First-principles data

Compound & Symmetry & System & Theory & Energy relative to the unstrained cell [meV/atom] & Uniaxial stress, positive in tension [GPa] \\
\hline
Li2SnO3 & Cmmm & +1.2% uniaxial strain along [100] & PBEsol & 1.082 & 2.732 \\